With SOGGA, we obtain for HfZrVN2 (#8) a heat of formation of -1.6 eV per atom. Calculations on CaZrPb2O6 (#216) with HSE06 yield a calculated min. direct gap of 4.193 eV and a median photon energy of the optical transitions of 8.069 eV.